Calculated properties

Compound & Case & Method & Remark & Result \\
\hline
HBr/anatase-TiO$_{2}$(001) (coverage 5.5 nm⁻², clean starting surface) & in-plane supercell area: 1.28 nm2 & r²SCAN+rVV10 & a rebuilt layer, which a real surface needn't reach; from a provisional projection; the starting surface has a lower form & average O-Ti back-bond ICOHP before surface modification (bonds that stay intact, surface O that receives 1 added H) -4.80 eV; post-modification mean ICOHP of surviving back bonds to Ti at surface O bonded to 1 added H -3.22 eV \\
gaseous GeCl3(StBu) & name: (tert-butanethiolato)trichlorogermane & G0W0@ωB97X-D3(BJ)//ωB97X-D3(BJ) & - & vertical ionization energy from occupied level 7 (counted from the HOMO, degenerate levels as one) 14.2 eV; vertical ionization energy from occupied level 8 (counted from the HOMO, degenerate levels as one) 14.5 eV; vertical ionization energy from occupied level 9 (counted from the HOMO, degenerate levels as one) 15.8 eV; vertical ionization energy from occupied level 10 (counted from the HOMO, degenerate levels as one) 16.1 eV; vertical ionization energy from occupied level 11 (counted from the HOMO, degenerate levels as one) 17.5 eV; vertical ionization energy from occupied level 12 (counted from the HOMO, degenerate levels as one) 18.8 eV \\